{"compound": "Ag2BiGeO5", "space_group": "P-1, no. 2", "system": "temperature: 1000", "method": "PET-MAD, by classical dynamics", "average linear CTE (300–1000 K, MD with a universal MLIP) [10⁻⁶/K]": 15.2}